According to RPBE//rev-vdW-DF2, Mo(N(CH3)2)4 adsorbed on Mo(110) precovered with 1.7 N(CH3)2 per nm² (1.75 nm² cell) (remark: the same calculation in rev-vdW-DF2 missed its lab check on clean surfaces; an adsorbed state may be short-lived) has a change in adsorption energy from the clean surface (positive if weaker) of 0.70 eV.